At the HSE06 level, an N vacancy near the interface of Si4O5N2 on Si(001) (1.7 Å into the amorphous Si4O5N2 from interface 1, at a site bonded to 3 Si) (remark: one site in one model; the carrier is trapped on other atoms nearby; its rebonding leaves an atom further out short of a bond) shows a maximum Hirshfeld spin moment on a single atom (Si), charge state 0 of 0.47 Bohr magnetons. According to r2SCAN-D4 on a saddle from the learned potential OrbMol-v2, the gas-phase oxidative addition of SiH$_{2}$Cl$_{2}$ to Cu(acac) to give Cu(SiH$_{2}$Cl)(acac)Cl (acac: acetylacetonate) (remark: not checked against measurements; DFT didn't confirm this saddle) has a transition-state electronic energy relative to the separated reactants, triplet path of 93.0 kJ mol⁻¹. According to ωB97M-V//ωB97X-D3(BJ), the reactant adduct of the vapor-phase abstraction step RhH(PF$_{3}$)$_{4}$ + OH → Rh(PF$_{3}$)$_{4}$ + H$_{2}$O (total electron spin 1/2) (remark: not checked against measurements) has an enthalpy relative to the separated reactants at 298 K of -6.4 kJ mol⁻¹. At the HSE06 level, an O vacancy with added F near the interface of amorphous La2O3 on amorphous SiO2 (0.3 Å into the amorphous SiO2 from interface 1) (remark: one site in one model; its depth differs with its charge) shows a net spin moment of the cell at charge -1 of 0.00 Bohr magnetons, a shortest bond length of the F atom, to La, charge state -1 of 2.392 Å and a q$_{IAO}$(F), charge state -1 of -0.47 e. According to HSE06 ΔSCF on r2SCAN geometries, an O atom (neighbours Ga at 1.89 Å (which has 4 O), Ga at 1.91 Å (4 O), Ga at 1.92 Å (4 O); 1.83 Å from the defect) at an O vacancy holding one H (charge +1; as H on metal; the missing O was bonded to 1 In and 3 Ga; nearest metals Ga at 1.9 Å, Ga at 1.9 Å, Ga at 2.2 Å, In at 2.3 Å and Ga at 3.4 Å) in amorphous In-Ga oxide (In:Ga = 1:2) (remark: not checked against measurements; a learned potential made the glass; without the cell's charged background, about 0.2 eV higher per unit of positive charge) has an O 1s binding energy relative to the average for oxygen in the defect-free film of 1.07 eV. At the r2SCAN level, interstitial Ar diffusion in cubic calcium fluoride (path: the lowest for long-range travel, charge 0) (remark: not checked against measurements) shows a migration barrier at a hydrostatic volumetric strain of -1.5% of 1.053 eV, a migration barrier at a hydrostatic volumetric strain of +1.5% of 0.998 eV, an activation energy for migration in the most favorable orientation, (001) biaxial strain of -2% of 1.043 eV, an activation energy for migration in the most favorable orientation, (001) biaxial strain of +2% of 0.939 eV, a migration energy at -1% strain under uniaxial stress along [110], most favorable orientation of 0.975 eV and a migration energy at +1% strain under uniaxial stress along [110], most favorable orientation of 0.964 eV. According to HISS, a regular As-As bond with added NH near the interface of Al2O3 on As-terminated GaAs(001) (interface 1 (Al$_{2}$O$_{3}$ on the upper As-terminated GaAs(001) face), 1.0 Å into the GaAs) (remark: one site in one model; shallow levels aren't counted; a lower structure may be missing; the passivant doesn't stay bonded at the defect; includes a wider rearrangement of the stack) has an equilibrium trap charge state with the Fermi level at E$_{v}$ of GaAs of -1 e and a thermodynamically stable charge state at E$_{F}$ = E$_{CBM}$ in GaAs of -2 e. At the HISS level, an Os atom occupying an Al lattice site ($\mathrm{Os_{Al}}$) in wurtzite aluminum nitride (P6$_{3}$mc, hexagonal) (total magnetic moment 1 μB for q = +2 and 0 μB for q = +1) (remark: such values missed their lab check) shows a reorganisation energy λ for q = +2, starting at the q = +1 equilibrium geometry of 0.72 eV, a Huang-Rhys parameter for charge state +2, from the relaxed geometry of charge state +1 of 14, an effective phonon energy at charge +2, +2/+1 configuration coordinate of 44 meV, a reorganisation energy λ for q = +1, starting at the q = +2 equilibrium geometry of 0.74 eV, a Huang-Rhys parameter for charge state +1, from the relaxed geometry of charge state +2 of 14 and an effective phonon energy at charge +1, +2/+1 configuration coordinate of 45 meV. According to ωB97M-V/SMD//B3LYP-D4, the second transition state in the aqueous cleavage of the Si-N bond of Si(NHSiH3)(OH)2-NHSiH3 (a cluster model of silicon nitride) by HF with HCl (3 further explicit waters, etchant at 1 mol/L, its parts already together, associative path; at this point: Si-N breaks) has a bond order (Wiberg) of the Si–N linkage to the departing fragment of 0.14, an IAO partial charge of the central Si of 1.91 e and a leaving-nitrogen IAO charge of -1.00 e. At the PBEsol on HSE06 geometries level, Al on Hf's site next to Ta on Hf's site in HfO2 (Pca21) (charge -1, spin 1/2, about C1 symmetry, nucleus: O with 1 Ta at 2.11 Å and 3 Hf at 2.12 to 2.26 Å, 2.11 Å from the atom with the most spin) (remark: the electron may be partly the host's own; the sign means little, as η is near 1) shows an electric quadrupole interaction constant eQV_zz/h of O-17 of -0.92 MHz. According to HSE06 ΔSCF on r2SCAN+rVV10 geometries, a surface F atom (bonded to Zn, and to Ti of the adsorbate; level with the adsorbate-free surface's top heavy atom) beside reacted TiCl4 (split into Cl3Ti (on F, O and Zn) and Cl (on Zn)) on fluorinated wurtzite ZnO(10$\bar{1}$0) (F coverage 11.9 nm⁻²) (0.75 nm⁻² coverage) (remark: its lab check passed, but had no case like this; the surface is metastable, as it has a lower form; other products may be lower) has an E$_{B}$(F 1s) (adsorbate-free surface E$_{vac}$ = 0, calibrated to one experimental line) of 692.21 eV. At the PBEsol on HSE06 geometries level, Be on Ga's site next to Li on Ga's site in β-Ga2O3 (C2/m) (charge 0, spin 1/2, on the Ga site with 4 O at a mean 1.84 Å and the Ga site with 4 O at a mean 1.84 Å, about C1 symmetry, nucleus: Ga with 4 O at 1.82 to 1.87 Å, 1.87 Å from the atom with the most spin) (remark: the isotropic part lacks core polarization) shows a ⁶⁹Ga isotropic hyperfine coupling of -63.0 MHz and a Ga-69 dipolar hyperfine constant A$_{dip}$ (A∥ = A$_{iso}$ + 2A_dip) of 1.26 MHz. According to r2SCAN molecular dynamics, the recoil ejection of SO2 from the surface of 2D MoS$_{2}$ (one layer) with added O at 5.7 nm⁻² (3.316 eV recoil of SO$_{2}$ as a whole along the outward surface normal, with 2 S-O and 1 S-Mo bonds to the surface and S 1.18 Å below the highest atom, 1.40 nm² cell, 0 K, single trajectory) (remark: may be off, as the trajectory didn't conserve energy well) has an angle between the SMoO$_{6}$ velocity and the surface normal at the moment of escape of 12 °, an in-plane COM kinetic energy of the outgoing SMoO$_{6}$ as it escapes the surface of 0.03 eV, an internal (rotational + vibrational) kinetic energy of the ejected SMoO$_{6}$ as it comes clear of 0.72 eV, a slab kinetic energy at the moment of SMoO$_{6}$ escape of 0.33 eV and a largest slab-atom displacement at the moment the ejected SMoO$_{6}$ comes clear of 0.76 Å. At the HSE06 level, a N atom occupying an O lattice site ($\mathrm{N_{O}}$) in α-alumina (total magnetic moment 0 μB for q = +1 and 1 μB for q = 0) (remark: the spin is unsure) shows a transition level ε(+/0) measured from the VBM of 1.27 eV and a transition level ε(+/0) measured down from the CBM of 6.84 eV. According to r2SCAN+rVV10, the reaction OMe* → H2C=O* + H* (ligand's decomposition on a metal; following MeOH → OMe* + H) on uncovered Rh(111) surface (surface supercell of 0.99 nm²) (remark: r2SCAN+rVV10's magnetism here may be an artefact) has a d(C–H) at the TS (bond cleaved) of 1.49 Å and a lower bound on ν‡ (imaginary mode, absolute value) of 787 cm-1. At the binary-encounter-Bethe (BEB) theory on G0W0 levels//ωB97X-D3(BJ) level, gaseous PtOF (name: fluorooxoplatinum) (remark: not checked against measurements; a ground state's spin is unsure) shows a maximum total electron ionization cross section σ$_{max}$ of 8.56 Å² and a peak position of the electron-impact ionization cross section of 93 eV. According to LAK on r2SCAN geometries, In2O3 (Ia-3) with Zr on 1.56% of the In sites (4.8×10²⁰ cm⁻³) (periodic array of neutral dopants, site beside 6 O, at the undoped r2SCAN lattice, site symmetry 2, no spin-orbit coupling) (remark: not checked against measurements; another form is close in energy, and other methods may prefer it) has an E$_{F}$ − E$_{C}$ (rigid-band approximation, undoped host at the same electron concentration) of 0.813 eV and a DOS(E$_{F}$) of the pristine host under equivalent rigid-band electron doping of 1.1e+21 per eV per cm³. According to r2SCAN, a Ge dangling bond (backed by two Ge and one Si) with added OH near the interface of SiO2 on relaxed Si0.25Ge0.75(001) (depth in Si$_{0.25}$Ge$_{0.75}$ = 0.5 Å, relative to interface 2) (remark: one site in one model; one charge is only metastable; a lower structure may be missing; the passivant doesn't stay bonded at the defect; the defect moves or rebonds away from this site; its rebonding leaves an atom further out short of a bond; the same calculation in HSE06 missed its lab check) has a defect transition level (0/-2) above E$_{V}$ of Si$_{0.25}$Ge$_{0.75}$ of 0.74 eV. At the r2SCAN molecular dynamics level, one impact of a neutral 50 eV Ar atom on GaN(0001) covered with ¾ Cl per top-layer Ga (θ$_{i}$ = 0°, impact parameters 1.65 Å to Cl (1.8 Å above the top) and 1.91 Å to Cl (1.8 Å above the top), T = 0 K, depth zero at the host's topmost atom and positive inward) (remark: the total energy wasn't well conserved; one trajectory, not a mean) shows a change in potential energy ΔU at t = 664.4 fs of 18.13 eV. According to DD-r2SCAN, a Pb atom occupying a Zn lattice site ($\mathrm{Pb_{Zn}}$) in zinc blende ZnSe (lowest-energy configuration for each charge state) (remark: not checked against measurements) has a V$_{rel}$ (q = 0) of 26.4 Å³, a dE_f/dε for biaxial strain in the (001) plane, tension positive, q = 0 of -91 meV/% and a strain coefficient of the formation energy for uniaxial stress along [110], tension positive, charge state q = 0 of -46 meV/%. At the r2SCAN level, CuI (copper(I) iodide) (F$\bar{4}$3m, cubic) (tensile axis ∥ [110], all other σ$_{ij}$ = 0) (remark: this method missed its lab check; in r2SCAN an instability sets in before the peak) shows an ideal strength in tension (first peak of the true stress vs. strain curve) of 4.85 GPa and an ideal strength normalized by Young's modulus of 0.108. According to r2SCAN+rVV10, the band of the Si-O stretch of OH bonded to Si (mixed with the bend of OH bonded to Si; motion of the slab's own bonds; 5 modes per cell) at the reacting site before the step O-H* + Si(nPr)Cl3 → O-Si(nPr)Cl2* + HCl on α-cristobalite SiO2(101) with 4.9 single silanols per nm² (1.6 nm² cell) (remark: such values missed their lab check in r2SCAN+rVV10) has a position of the band's lowest-lying mode in the harmonic approximation of 891 cm-1 and a maximum harmonic wavenumber among the band's modes of 957 cm-1. According to PBEsol ΔSCF on r2SCAN+rVV10 geometries, a surface N atom (bonded to 5 Ti, and to Ni of the adsorbate; 0.1 Å below the adsorbate-free surface's top heavy atom) beside reacted NiCp2 (split into C5H5Ni (on N) and C5H5 (on Ti)) on clean (100) surface of TiN (0.86 nm⁻² coverage) (remark: its lab check passed, but had no case like this; other products may be lower) has an E$_{B}$(N 1s) (E$_{F}$ = 0, calibrated to one experimental line) of 397.68 eV and a N 1s BE shift from the substrate signal of 0.24 eV. At the r2SCAN+rVV10 on rev-vdW-DF2 geometries level, an ordered monolayer of the phosphonic acid C8H19O3P (R-PO(OH)2 → RPO3* + H2, R = octyl) on bare Ni(111) (remark: not checked against measurements; a small difference, which magnifies errors) shows a ΔE per added molecule (3.21 → 3.85 molecules/nm², ΔE < 0 favorable) of 0.6 eV and a ΔE per added molecule (3.85 → 4.81 molecules/nm², ΔE < 0 favorable) of -3.8 eV. According to PBEsol on rescaled r2SCAN geometries, a Br interstitial defect ($\mathrm{Br_{i}}$) in RhSi (rhodium silicide) (Pnma, orthorhombic) (most stable configuration, Br chemical potential from HBr (reactant) and H$_{2}$ (product)) (remark: not checked against measurements; the lowest interstitial has a host atom off its site, which may take a high barrier to reach; the small cell strains the interstitial, raising its energy) has a dissolution energy neglecting zero-point vibrations of 6.19 eV and a solution energy with zero-point vibrational energy (ZPVE) evaluated at the r2SCAN level of 6.19 eV. According to DD-PBE0, V_O in amorphous In-Mg-Zn-O (In:Mg:Zn = 3:1:2 at. ratio) (remark: a learned potential made the glass; not checked against measurements; only 5 of 12 sites gave a value; in r2SCAN it would probably ionise first at most sites; a larger cell would probably lower r2SCAN's barrier at most sites) has a std. dev. over sites of the lowest single-hop barrier for the vacancy to move, charge 0 of 0.24 eV. According to r2SCAN ΔSCF on r2SCAN+rVV10 geometries, a surface S atom (bonded to H and Ge, and to Al of the adsorbate; 0.2 Å below the adsorbate-free surface's top heavy atom) beside the adsorbed product of the step S-H* + AlMe3 → S-AlMe2* + CH4 on Ge(100)-(2×1), with one SH and one H on each dimer, and every SH on the same side of the row (coverage 0.78 per nm²) (remark: its lab check passed, but had no case like this; the product may have lower forms) has an E$_{B}$(S 2p3/2) (adsorbate-free surface E$_{vac}$ = 0, calibrated to one experimental line) of 168.00 eV. According to HSE06, W on a lattice site ($\mathrm{W_{Si}}$) in c-silicon (charge -1, spin 1/2, about D2d symmetry, nucleus: Si with 4 Si at 2.36 Å, 6.66 Å from the atom with the most spin, mean of 8 alike) (remark: the isotropic part lacks core polarization) has a ²⁹Si principal hyperfine coupling constant (smallest in magnitude) of 1.52 MHz, a median-magnitude eigenvalue of A(²⁹Si) of 1.60 MHz and a largest-magnitude principal value of the ²⁹Si hyperfine tensor of 1.69 MHz. At the r2SCAN level, an In atom (bonded to 5 O and 1 H; to 6 O without the defect; 1.91 Å from the defect) at an O vacancy holding two H (charge 0; as two H on metals; the missing O was bonded to 2 In and 2 Zn; nearest metals Zn at 1.8 Å, In at 2.2 Å, In at 2.4 Å, Zn at 2.6 Å and Ga at 3.3 Å) in amorphous oxide with a metal composition of In:Ga:Zn = 1:1:2 (remark: such values missed their lab check, which had only other elements; a learned potential made the glass) shows a ¹¹⁵In NMR quadrupolar coupling parameter C_Q of -188 MHz and an EFG asymmetry parameter η of 0.28. At the PBEsol ΔSCF on HSE06 geometries level, an O atom (bonded to 3 Al at 1.80 to 1.88 Å; 2.7 Å from the defect's centre; 1.4 Å into the amorphous Al2O3 from the interface) at an O vacancy with added 2 F (charge 0; 0.9 Å into the amorphous Al2O3 from the interface) in a stack of amorphous Al$_{2}$O$_{3}$ film on a β-Ga$_{2}$O$_{3}$($\bar{2}$01) substrate (remark: atoms' shifts narrowly missed their lab check; one small model of the interface; the glass has partly ordered) shows an E$_{B}$(O 1s, with defect) − E$_{B}$(O 1s, same atom without defect) of -0.30 eV, an initial-state part of the defect-induced O 1s BE shift (same atom, with vs. without the defect) of -0.40 eV and an O 1s chemical shift due to final-state effects, relative to the same atom in the defect-free system of 0.10 eV. At the r2SCAN level, a neutral Nb vacancy in NbB2 (P6/mmm) (removed Nb referred to the pure element) (remark: not checked against measurements; the real crystal is probably full of vacancies, unlike this ideal one) shows a formation energy of 1.34 eV. At the transition-state theory on rev-vdW-DF2 on r2SCAN+rVV10 geometries level, one S guest atom on free-standing monolayer 1H-WSe$_{2}$ with a top-and-bottom pair of V_Se (closest possible) (remark: not checked against measurements; bonds of the sheet break open; only between two bound sites, not for getting free; assumes that the spin changes freely; leaving the opening costs more; rough, by a factor of ten or more; no tunnelling) shows a base-10 logarithm of the through-sheet barrier-crossing rate in s⁻¹ (from the landing position, 25 °C) of -26.1 and a base-10 logarithm of the through-sheet barrier-crossing rate in s⁻¹ (from the landing position, 400 °C) of -4.5.